* ordered GeSb2S0.5Te3.5 [Pm, #6], ultrathin sheet, 1 layer: HSE12s+SOC calculated electronic band gap 0.4 eV
* Fe2PdAl2B2(100) [Cmmm, #65], 7.2 Å film: PBEsol N(E) within ~0.2 eV of EF 0.636 states/eV per atom, spin polarization ratio near the Fermi energy -14.10 %, maximum local spin moment 1.284 μ_B
* Pb3O4 [Pbam, #55]: HSE06 a-axis length 7.144 Å, b 9.944 Å, unit-cell edge length c 3.438 Å, density 9.321 g/cm3, average nearest-neighbour interatomic distance 2.204 Å, min. internuclear distance 2.143 Å [measured: Pb3O4 (P42/mbc): density = 8.925 g/cm³]
* AgCuAl2 [R3m, #160]: r2SCAN a-axis length 8.554 Å, unit-cell edge length c 25.72 Å
* Fe4Pt5 [I4/mmm, #139]: PBEsol formation energy -0.1 eV atom⁻¹
* HfTiGe [P31m, #157], neutral titanium-site vacancy (V_Ti), 27-atom cell, from the pure elements: rev-vdW-DF2 (remark: doubtful: it includes the strain energy of another functional's geometry) defect formation enthalpy ΔHf 2.6 eV
* CoPtNi2(100) [I-4m2, #119], 7.2 Å film: HISS (remark: doubtful: it includes the strain energy of another functional's geometry) E_surf 1.3 J/m²
* SrRhPF [P4/nmm, #129], gallium substituting for rhodium (Ga_Rh), 1 in 8: r²SCAN+SOC substitutional energy 1.7 eV
* Sr5Pt2Sn [Fmmm]: HSE12s N(E) within ~0.4 eV of EF 0.499 states/eV per atom
* MgRhNiIn [F-43m, #216], neutral hydrogen interstitial defect (H_i), 32-atom cell, from the pure elements: HSE06 (remark: doubtful: it includes the strain energy of another functional's geometry) defect formation enthalpy ΔHf 0.4 eV
* SrAg2SiTe4 [I222, #23], indium substituting for silicon (In_Si), 1 in 4: optB88-vdW (remark: doubtful: it includes the strain energy of another functional's geometry) substitutional energy -0.5 eV
* SrMgLaIn, (110) thin film, about 14 Å thick: vdW-DF2 work function 3.4 eV
* pyrite-type RuS2, arsenic substituting for sulfur (As_S), 1 in 16: r2SCAN a-axis length 5.656 Å, mean dopant-site bond length (CN = 4) 2.376 Å, atomic volume change ΔΩ/Ω0 1.364 %
* GdTaO4 [P2/c]: r2SCAN maximum local spin moment 6.751 μ_B
* CsRbMgMnF6 [Pmmm, #47]: HSE06 net magnetization 0.5 μ_B/atom
* ordered Cs0.5Rb0.5BrF(110) [I4mm, #107], 11.8 Å film: LDA ionization potential 5.9 eV
* Ti4SnTe8 [I-4m2, #119]: HSE06 N(E) within ~0.4 eV of EF 0.277 states/eV per atom, spin polarization ratio near the Fermi energy 82.71 %, maximum local spin moment 0.982 μ_B
* ScInCrF6(100) [C2, #5], 11.6 Å film: PBEsol+U ionization potential 5.9 eV
* Ba3Zn4Ge2(110) [C2/m, #12], 12.4 Å film: PBEsol work function 3.2 eV
* In4GaB2As7 [Imm2, #44]: SOGGA calculated occupied-unoccupied gap 0.000 eV
* ordered HgSe0.2Te0.8 [Cm, #8]: PBEsol (remark: doubtful: it relaxed to a cell whose proportions differ from the given one's by over 8%) GH 13.11 GPa, aggregate Young's modulus Y (VRH) 35.71 GPa, elastic stiffness c11 67.10 GPa, elastic stiffness c12 33.47 GPa, elastic stiffness c13 29.36 GPa, elastic stiffness c33 70.68 GPa
* Sr2CuO2ClI [I4mm]: SevenNet-l3i5 (machine-learned potential) (remark: without LO-TO splitting) top zone-centre optical mode 449 cm⁻¹
* ordered SnZr0.5Ti0.5O3 [I4mm, #107]: PBEsol (remark: doubtful) average Zr nearest-neighbor distance 1.897 Å
* CaLa4Ag5 [P4/mmm, #123]: PET-MAD-S 1.6 (machine-learned potential) lowest optical phonon frequency at Γ (imaginary shown as negative) 25.69 cm⁻¹
* orthorhombic BeSiN2 [Pna21], Ni substituting for Si, 1 in 8: PBEsol (remark: doubtful: the cell isn't fully relaxed) net spin magnetization integrated over the cell 2 μ_B, maximum local spin moment 1.016 μ_B
* Sr3AlO [Pm-3m, #221], neutral strontium-site vacancy (V_Sr), 40-atom cell, from the pure elements: OFR2 (remark: doubtful) defect formation enthalpy ΔHf 1.7 eV
* BeAg2I4 [I-42m], (101) surface, 5.6 Å film: HSE06 calculated electronic band gap 4.0 eV
* ordered Zr0.5Ti0.5SeTe, phosphorus substituting for tellurium (P_Te) (site 4 of 4) in a sheet, 1 in 12: HSE06 N(E) within ~0.4 eV of EF 0.102 states/eV per atom
* HfCo2P2 [P-3m1, #164], neutral hafnium-site vacancy (V_Hf), 30-atom cell: PBEsol N(E) within ~0.4 eV of EF 0.683 states/eV per atom
* cubic BaZrO3 [Pm-3m, #221], calcium substituting for barium (Ca_Ba), 1 in 7: vdW-DF-cx (remark: doubtful: it includes the strain energy of another functional's geometry) substitutional energy 0.9 eV
* CdCN2 [R-3m], Ga substituting for Cd, 12.5% Ga: r2SCAN a-axis length 3.506 Å, unit-cell edge length c 14.49 Å, mean dopant-site bond length (CN = 6) 2.152 Å, atomic volume change ΔΩ/Ω0 -2.674 %
* Sr2IrO3(100) [Immm, #71], 5.5 Å film: BEEF-vdW N(E) within ~0.2 eV of EF 0.673 states/eV per atom